First-principles data

BaCaN (space group P3m1, no. 156) by r2SCAN+rVV10 → d_NN(Ca–N) 2.49 Å, d_NN(Ba–N) 2.66 Å
Ca₂Cu₃GaGe₄ (space group P4̄m2, no. 115) by r2SCAN → d_NN(Cu–Ge) 2.39 Å, d_NN(Ga–Ge) 2.54 Å, d_NN(Ca–Cu) 3.11 Å
ScCoGa₃ (space group Pm3̄m, no. 221) by r2SCAN → d_NN(Co–Ga) 2.54 Å, smallest gallium–gallium separation d_min 2.62 Å, d_NN(Sc–Ga) 2.78 Å
CsKCN₂ (space group Cm, no. 8) by r2SCAN → d_NN(C–N) 1.23 Å, d_NN(K–N) 2.79 Å, d_NN(Cs–N) 3.02 Å
Sc₄PSe₃ (space group I4/mmm, no. 139) by r2SCAN → d_NN(Sc–P) 2.53 Å, d_NN(Sc–Se) 2.71 Å
La₂Au₃In₅ (space group Cmc2₁, no. 36) by r2SCAN → d_NN(Au–In) 2.78 Å, d_NN(La–Au) 3.11 Å
CsTl₂AgCl₄ (space group Cmcm, no. 63) by r2SCAN+rVV10 → d_NN(Ag–Cl) 2.58 Å, d_NN(Tl–Cl) 3.07 Å, d_NN(Cs–Cl) 3.46 Å
NaLiHSiB3O8 (space group P21/c) by r2SCAN → d_NN(H–O) 0.97 Å, d_NN(B–O) 1.36 Å, d_NN(Si–O) 1.62 Å, d_NN(Li–O) 1.88 Å, d_NN(Na–O) 2.25 Å
SrLaMnTiO6 (space group P1) by r2SCAN+U → d_NN(Ti–O) 1.85 Å, d_NN(Mn–O) 1.93 Å, d_NN(La–O) 2.39 Å, d_NN(Sr–O) 2.46 Å
Y₄NiPd (space group C2/c, no. 15) by r2SCAN → d_NN(Y–Ni) 2.72 Å, d_NN(Y–Pd) 2.91 Å
double perovskite Sr₂CaOsO₆ by r2SCAN → d_NN(Os–O) 1.91 Å, d_NN(Ca–O) 2.26 Å, d_NN(Sr–O) 2.52 Å
Cs₂K₂HgBi₂ (space group R3̄m, no. 166) by r2SCAN+rVV10 → d_NN(Hg–Bi) 2.75 Å, d_NN(K–Bi) 3.50 Å, d_NN(Cs–Hg) 3.88 Å
Ta₃I₇ (space group Cmce, no. 64) by r2SCAN+rVV10 → d_NN(Ta–I) 2.80 Å
InGaSn (space group I4mm, no. 107) by r2SCAN → d_NN(Ga–Sn) 3.07 Å, d_NN(In–Ga) 3.09 Å
Bi2InSe4Cl (space group C2/m) by r2SCAN+rVV10 → d_NN(In–Se) 2.69 Å, d_NN(Bi–Se) 2.81 Å, d_NN(Bi–Cl) 3.20 Å
YMn6Al6 (space group Imm2) by r2SCAN → smallest manganese–manganese separation d_min 2.51 Å, d_NN(Mn–Al) 2.59 Å, d_NN(Y–Al) 3.01 Å
Ba₃RhN₃ (space group P6₃/m, no. 176) by r2SCAN → d_NN(Rh–N) 1.87 Å, d_NN(Ba–N) 2.83 Å
Rb₃VTe₂S₂ (space group Fmm2, no. 42) by r2SCAN+rVV10 → d_NN(V–S) 2.12 Å, d_NN(V–Te) 2.54 Å, d_NN(Rb–S) 3.27 Å
La₂NiRhB₂N₂ (space group P4̄m2, no. 115) by r2SCAN → d_NN(B–N) 1.46 Å, d_NN(Ni–B) 2.18 Å, d_NN(Rh–B) 2.18 Å, d_NN(La–N) 2.54 Å
PuB₄O₈ (space group C2/c, no. 15) by r2SCAN → d_NN(B–O) 1.44 Å, d_NN(Pu–O) 2.28 Å
Mg₂ZrRh₂ (space group Cmmm, no. 65) by r2SCAN → d_NN(Mg–Rh) 2.76 Å, d_NN(Zr–Rh) 2.76 Å
GdAgTe2 (space group P-421m) by r2SCAN+rVV10 → d_NN(Ag–Te) 2.90 Å, d_NN(Gd–Te) 3.03 Å
Ni₅PtTe₁₂ (space group C2/m, no. 12) by r2SCAN+rVV10 → d_NN(Ni–Te) 2.56 Å, d_NN(Pt–Te) 2.67 Å
LaTiPt₂Zn (space group I4̄m2, no. 119) by r2SCAN → d_NN(Pt–Zn) 2.60 Å, d_NN(Ti–Pt) 2.60 Å, d_NN(La–Pt) 3.19 Å